Relaxed structures from a DFT study of Rh on Ga's site in InGaZnO4 (P2/m); Ga and Zn ordered in rows

They can include metastable forms, forms that only their symmetry keeps from distorting, and reference structures, such as a clean host or a free molecule. Many lattices were held, and may come from another functional. Learned potentials proposed many of the starting structures, and made any amorphous part.

A supercell with the defect (23 Ga, 24 In, 96 O, 1 Rh and 24 Zn atoms, net moment 2 μB), relaxed in HSE06:
168
Lattice="-6.6269 -7.6318 8.5523 -6.6422 7.5823 -8.6074 -3.3892 -9.5682 -8.6349" pbc="T T T"
O -9.962 -2.103 -15.009
O -13.353 -5.807 -12.817
O -6.696 -5.784 -12.785
O -8.354 -2.928 -12.796
O -10.01 -0.071 -12.784
O -10.002 -5.772 -12.694
O -11.653 -2.922 -12.688
O -8.313 2.812 -12.666
In -11.677 -4.841 -11.697
In -8.358 -4.83 -11.681
In -10.009 -1.981 -11.675
In -6.691 -1.961 -11.669
In -8.335 0.897 -11.664
O -11.7 -6.754 -10.702
O -6.722 -3.876 -10.672
O -8.368 -1.023 -10.676
O -8.366 -6.728 -10.566
O -10.011 -3.879 -10.563
Zn -11.667 -6.742 -8.716
Zn -6.699 -3.845 -8.688
Zn -8.344 -1 -8.69
Ga -6.731 -9.598 -8.624
Ga -14.965 -6.737 -8.632
Ga -8.377 -6.737 -8.623
Zn -5.068 -6.691 -8.648
Ga -10.021 -3.88 -8.619
Ga -5.032 -0.994 -8.6
Ga -6.68 1.853 -8.594
O -13.368 -7.752 -8.47
O -6.777 -7.721 -8.434
O -8.409 -4.853 -8.419
O -10.057 -1.997 -8.421
O -6.716 3.734 -8.39
O -9.97 -7.666 -8.326
O -11.621 -4.804 -8.32
O -4.984 -4.738 -8.321
O -6.635 -1.907 -8.299
O -8.282 0.935 -8.298
O -14.905 -6.701 -6.557
O -13.375 -9.636 -6.485
O -6.747 -9.606 -6.46
O -8.405 -6.742 -6.465
O -10.041 -3.888 -6.463
O -11.684 -1.03 -6.459
O -9.954 -9.554 -6.359
O -11.591 -6.695 -6.367
O -5.1 -6.597 -6.402
O -3.41 -3.858 -6.43
O -13.239 -3.823 -6.359
O -5.053 -1.007 -6.433
O -6.7 1.837 -6.436
O -8.358 4.67 -6.432
O -6.634 -3.79 -6.343
O -8.27 -0.955 -6.336
O -9.917 1.885 -6.333
O -4.905 4.734 -6.304
Ga -14.95 -10.594 -6.183
Ga -8.345 -10.531 -6.162
Ga -9.991 -7.674 -6.163
Rh -3.359 -7.65 -6.184
Ga -11.637 -4.814 -6.164
Zn -11.665 -10.554 -6.097
Zn -5.061 -10.551 -6.061
Zn -13.283 -7.707 -6.093
Zn -6.718 -7.673 -6.062
Zn -8.335 -4.807 -6.074
Ga -5.026 -4.746 -6.131
Zn -9.982 -1.954 -6.067
Ga -6.657 -1.916 -6.137
Ga -8.302 0.923 -6.133
Zn -3.345 -1.92 -6.042
Zn -4.991 0.927 -6.038
Zn -6.64 3.773 -6.045
O -8.348 -10.532 -4.22
O -9.999 -7.675 -4.22
O -11.647 -4.823 -4.222
O -5.014 -4.788 -4.191
O -13.291 -1.956 -4.207
O -6.658 -1.936 -4.194
O -8.307 0.918 -4.192
O -9.995 -13.388 -4.096
O -11.645 -10.533 -4.111
O -13.292 -7.675 -4.111
O -6.658 -7.651 -4.081
O -8.303 -4.795 -4.088
O -9.955 -1.94 -4.084
O -3.312 -1.912 -4.055
O -11.604 0.915 -4.067
O -4.961 0.945 -4.054
In -11.668 -12.447 -3.098
In -8.353 -12.433 -3.093
In -10 -9.577 -3.113
In -6.684 -9.568 -3.087
In -11.648 -6.725 -3.102
In -8.332 -6.712 -3.089
In -5.021 -6.696 -3.071
In -13.295 -3.871 -3.106
In -9.977 -3.86 -3.094
In -6.664 -3.842 -3.074
In -3.346 -3.832 -3.064
In -11.625 -1.004 -3.069
In -8.307 -0.991 -3.084
In -4.991 -0.977 -3.067
In -9.957 1.861 -3.063
In -6.639 1.876 -3.064
In -1.672 -0.967 -3.029
In -3.318 1.887 -3.027
O -11.688 -14.367 -2.087
O -6.706 -11.485 -2.094
O -8.359 -8.631 -2.096
O -10.005 -5.777 -2.097
O -3.373 -5.753 -2.071
O -11.652 -2.932 -2.096
O -5.02 -2.895 -2.068
O -6.666 -0.043 -2.07
O -8.36 -14.341 -1.96
O -10 -11.471 -1.995
O -11.65 -8.628 -1.989
O -5.015 -8.604 -1.96
O -13.299 -5.775 -1.986
O -6.667 -5.749 -1.96
O -8.311 -2.897 -1.962
O -9.947 -0.047 -1.968
O -1.677 -2.881 -1.933
O -3.331 -0.022 -1.932
Ga -10.01 -11.468 -0.055
Zn -6.677 -11.454 -0.108
Zn -8.327 -8.61 -0.111
Zn -9.971 -5.767 -0.111
Zn -3.348 -5.738 -0.084
Zn -11.614 -2.927 -0.111
Zn -4.994 -2.886 -0.083
Zn -13.265 -0.093 -0.069
Zn -6.637 -0.032 -0.086
Ga -5.024 -8.604 -0.016
Ga -6.672 -5.756 -0.015
Ga -8.316 -2.909 -0.019
Ga -1.693 -2.887 0.011
Ga -9.953 -0.058 -0.027
O -8.399 -12.427 0.141
O -10.046 -9.591 0.163
O -11.693 -6.746 0.157
O -5.062 -6.725 0.183
O -6.707 -3.878 0.185
O -8.345 -1.029 0.191
O -1.742 -1.011 0.202
O -9.947 -15.26 0.325
O -6.621 -9.522 0.284
O -8.267 -6.679 0.285
O -9.907 -3.837 0.283
O -3.293 -3.807 0.308
O -11.532 -0.996 0.259
O -4.938 -0.953 0.318
O -6.69 -5.768 2.153
O -8.334 -2.921 2.151
O -8.25 -8.568 2.251
O -9.894 -5.728 2.251
O -4.92 -2.845 2.276
Zn -8.319 -12.374 2.513
Ga -6.637 -9.53 2.456
Ga -8.284 -6.692 2.46
Ga -9.922 -3.854 2.458
Ga -3.315 -3.821 2.48
Zn -4.987 -6.683 2.554
Zn -6.632 -3.835 2.552
O -8.293 -6.694 4.406
In -6.633 -5.734 5.539
O -6.657 -7.647 6.548

A supercell with the defect (23 Ga, 24 In, 96 O, 1 Rh and 24 Zn atoms), relaxed in HSE06:
168
Lattice="-6.6269 -7.6318 8.5523 -6.6422 7.5823 -8.6074 -3.3892 -9.5682 -8.6349" pbc="T T T"
O -9.863 -2.149 -14.995
O -13.348 -5.808 -12.816
O -6.686 -5.785 -12.782
O -8.331 -2.949 -12.774
O -9.995 -5.772 -12.68
O -11.649 -2.933 -12.694
O -8.334 2.806 -12.688
In -11.676 -4.844 -11.686
In -8.35 -4.835 -11.657
In -10.013 -1.988 -11.674
In -6.687 -1.96 -11.666
In -8.365 0.884 -11.711
O -11.711 -6.758 -10.686
O -6.714 -3.872 -10.665
O -8.378 -1.016 -10.687
O -10.016 -3.88 -10.554
O -8.36 -6.73 -10.549
Zn -11.699 -6.748 -8.701
Zn -5.087 -6.641 -8.663
Zn -6.708 -3.816 -8.681
Zn -8.354 -0.986 -8.7
Ga -6.694 -9.577 -8.613
Ga -8.383 -6.724 -8.61
Ga -10.032 -3.876 -8.613
Ga -5.034 -0.983 -8.611
Ga -6.681 1.851 -8.618
Ga -8.32 4.688 -8.597
O -13.416 -7.754 -8.423
O -6.77 -7.695 -8.404
O -8.413 -4.838 -8.413
O -4.99 -4.701 -8.363
O -10.06 -1.992 -8.421
O -6.704 3.727 -8.398
O -9.981 -7.654 -8.322
O -11.632 -4.806 -8.323
O -6.643 -1.878 -8.313
O -8.282 0.943 -8.299
O -13.348 -9.667 -6.487
O -6.696 -9.581 -6.451
O -15.067 -6.791 -6.528
O -8.415 -6.728 -6.461
O -10.06 -3.889 -6.464
O -11.698 -1.043 -6.464
O -9.931 -9.548 -6.364
O -11.631 -6.709 -6.376
O -5.085 -6.485 -6.382
O -13.276 -3.855 -6.366
O -3.421 -3.818 -6.434
O -5.054 -0.995 -6.436
O -6.695 1.834 -6.433
O -8.34 4.662 -6.428
O -6.647 -3.752 -6.348
O -8.282 -0.943 -6.331
O -9.919 1.888 -6.328
O -4.883 4.705 -6.305
Ga -8.306 -10.508 -6.168
Ga -10.007 -7.665 -6.171
Rh -3.497 -7.731 -6.214
Ga -11.659 -4.823 -6.175
Ga -14.892 -10.639 -6.147
Zn -11.63 -10.559 -6.094
Zn -5.008 -10.557 -6.072
Zn -13.352 -7.725 -6.122
Zn -6.699 -7.626 -6.082
Zn -8.342 -4.789 -6.076
Ga -5.034 -4.671 -6.092
Zn -9.99 -1.951 -6.071
Ga -6.665 -1.884 -6.128
Ga -8.3 0.933 -6.131
Zn -3.343 -1.891 -6.034
Zn -4.989 0.934 -6.033
Zn -6.625 3.764 -6.035
O -8.331 -10.526 -4.231
O -10.008 -7.67 -4.234
O -3.435 -7.692 -4.191
O -11.651 -4.829 -4.238
O -5.019 -4.745 -4.165
O -13.292 -1.971 -4.22
O -6.653 -1.918 -4.186
O -8.298 0.927 -4.19
O -9.985 -13.385 -4.1
O -11.634 -10.533 -4.11
O -13.312 -7.681 -4.139
O -6.661 -7.639 -4.099
O -8.296 -4.78 -4.091
O -9.95 -1.934 -4.086
O -11.6 0.911 -4.073
O -3.315 -1.9 -4.046
O -4.956 0.951 -4.045
In -11.658 -12.441 -3.093
In -8.347 -12.432 -3.097
In -9.992 -9.572 -3.121
In -6.679 -9.565 -3.099
In -11.662 -6.726 -3.122
In -8.335 -6.705 -3.106
In -5.032 -6.692 -3.074
In -13.303 -3.882 -3.128
In -9.979 -3.858 -3.103
In -6.666 -3.826 -3.052
In -11.621 -1.012 -3.072
In -8.302 -0.982 -3.078
In -9.958 1.861 -3.069
In -3.346 -3.822 -3.046
In -4.985 -0.965 -3.049
In -1.666 -0.969 -3.036
In -6.637 1.88 -3.05
In -3.311 1.89 -3.032
O -11.685 -14.361 -2.097
O -6.712 -11.486 -2.087
O -8.355 -8.621 -2.108
O -10.01 -5.779 -2.111
O -3.377 -5.758 -2.078
O -11.657 -2.946 -2.111
O -6.66 -0.035 -2.054
O -8.374 -14.352 -1.951
O -9.973 -11.464 -1.998
O -11.653 -8.622 -2.003
O -5.032 -8.61 -1.955
O -13.316 -5.785 -2.009
O -6.671 -5.745 -1.96
O -8.316 -2.89 -1.96
O -5.017 -2.875 -2.045
O -9.936 -0.034 -1.966
O -1.672 -2.884 -1.934
O -3.309 -0.008 -1.916
Ga -10.013 -11.453 -0.058
Zn -6.702 -11.478 -0.102
Zn -8.324 -8.606 -0.122
Zn -9.965 -5.772 -0.126
Zn -3.348 -5.739 -0.09
Zn -11.596 -2.949 -0.124
Zn -4.978 -2.87 -0.061
Zn -13.23 -0.135 -0.086
Zn -6.617 -0.024 -0.071
Ga -8.399 -14.362 -0.021
Ga -5.036 -8.612 -0.018
Ga -6.667 -5.752 -0.017
Ga -8.305 -2.907 -0.017
Ga -9.941 -0.067 -0.026
O -10.046 -9.573 0.145
O -11.692 -6.737 0.143
O -8.426 -12.465 0.181
O -5.06 -6.729 0.184
O -6.692 -3.872 0.185
O -11.503 -1.024 0.217
O -8.325 -1.026 0.188
O -1.716 -1.017 0.22
O -10.034 -15.312 0.296
O -6.633 -9.54 0.284
O -8.261 -6.678 0.281
O -9.888 -3.848 0.276
O -3.279 -3.808 0.304
O -4.904 -0.93 0.332
O -8.249 -8.566 2.249
O -6.683 -5.765 2.15
O -8.32 -2.927 2.15
O -9.887 -5.738 2.254
O -4.9 -2.831 2.27
Ga -6.65 -9.554 2.445
Zn -8.372 -12.423 2.488
Ga -8.274 -6.693 2.455
Zn -4.986 -6.693 2.546
Ga -9.9 -3.87 2.462
Zn -6.611 -3.83 2.548
Ga -3.302 -3.819 2.48
O -8.286 -6.696 4.4
In -6.632 -5.737 5.532
O -6.65 -7.659 6.533
